Q: What does MACE-MPA-0 (machine-learned potential) give for Pb₆S₅Te in P2/m?
A: The bulk modulus B is 46 GPa.

Task: estimate the PBEsol+D3 result for a two-dimensional crystal of ordered GaSe₀.₇₅S₀.₂₅ in Cm (1 layer) (remark: doubtful: it includes the strain energy of another functional's geometry).
Answer: formation energy per atom -0.54 eV atom⁻¹